Simulation summary

| compound | space group | system | theory | remark | result | expt. |
|---|---|---|---|---|---|---|
| trigonal ordered CdS$_{0.5}$Se$_{0.5}$ | P3m1, no. 156 | (11-20) slab, 8.6 Å film | PBE+D3(BJ) | - | electron affinity (EA) 4.3 eV | - |
| InGa | Pm-3m | - | r2SCAN meta-GGA | - | V/N 22 Å³/atom | - |
| orthorhombic TiPtSiGe | Pmn2$_{1}$, no. 31 | (100) slab, 5.4 Å film | r2SCAN meta-GGA | - | D(E) averaged from about 0.2 eV below to about 0.2 eV above E$_{F}$ 0.571 states/eV per atom | - |
| CdTiBr$_{6}$ | - | isolated sheet | DFT (PBEsol) | - | mean nearest-neighbour distance 2.537 Å; thickness excluding van der Waals radii 2.976 Å; cell length a 6.726 Å; mean nearest-neighbour (NN) distance of bromine for a coordination number of 2 2.627 Å | - |
| monoclinic ordered Zr$_{0.5}$Ti$_{0.5}$Si | P2$_{1}$/m, no. 11 | - | DFT (PBEsol) | - | V/N 16 Å³/atom | - |
| orthorhombic MnFe$_{2}$Co | Imm2, no. 44 | (010) slab, 6.0 Å film | r2SCAN meta-GGA | doubtful: it includes the strain energy of another functional's geometry | surface energy γ 2.2 J/m2 | - |
| Al2AsN | Cm | - | DFT-LDA | doubtful: it includes the strain energy of another functional's geometry | ΔH$_{f}$ -0.8 eV/atom | - |
| corundum-type indium(III) sulfide | - | (0001) slab, 8.7 Å film | HSE06@PBE | - | theoretical bandgap energy 2.7 eV | bulk In2S3 (β, I41/amd): band gap 2.0 eV |
| tetragonal ordered Hf$_{0.5}$Zr$_{0.5}$O$_{2}$ | P-4m2, no. 115 | substitutional F impurity at the O site (F$_{\mathrm{O}}$) (next to 2 Hf), 1 in 16 | optB88-vdW | doubtful: it includes the strain energy of another functional's geometry | substitution energy E$_{sub}$ 1.8 eV | - |
| PbHg2Zn3Se6 | Cm | Tl substituting for Hg (4-fold site), 1 in 6 | DFT (PBE) | - | cell length a 15.35 Å; length of lattice vector b 4.167 Å; unit cell dimension c 11.35 Å; mean distance between the dopant and its 4 nearest neighbours 2.879 Å; change in average atomic volume 1.347 % | - |
| Ti3Ni3BSi2 | P-62m | - | DFT (PBEsol) | doubtful: the cell and its end members may not have kept one structure | ΔH$_{mix}$ relative to Ti$_{6}$BSi$_{2}$ (P-62m) and Ni$_{6}$BSi$_{2}$ (P-62m) 154.4 meV atom⁻¹ | - |
| 2H-gallium(III) phosphide | - | (11-20) slab, 5.8 Å film | DFT (PBE) | - | mean nearest-neighbour distance 2.352 Å; distance between the top and bottom atomic planes of the slab 4.255 Å; shortest interatomic distance 2.323 Å | - |
| monoclinic palladium diantimonide (PdSb$_{2}$) | C2/c, no. 15 | (001) slab, 15.0 Å film | LAK | - | WF 4.5 eV | - |
| ScAlN2 | - | (11-20) film, about 8 Å thick ({110} on the underlying cubic axes), with In for the outermost Al | DFT (PBE) | - | valence band maximum below the vacuum level 3.6 eV | - |
| orthorhombic ordered Mg$_{0.5}$Zn$_{0.5}$O | Cmmm, no. 65 | - | rigid-ion Morse (force field) | - | ΔH$_{mix}$ relative to ZnO (P42/mnm) and MgO (P42/mnm) -0.425 meV atom⁻¹ | - |
| Al2NP | R3m | (11-20) surface, 8.6 Å film | r2SCAN meta-GGA | doubtful: it includes the strain energy of another functional's geometry | surface energy γ 0.5 J/m2 | - |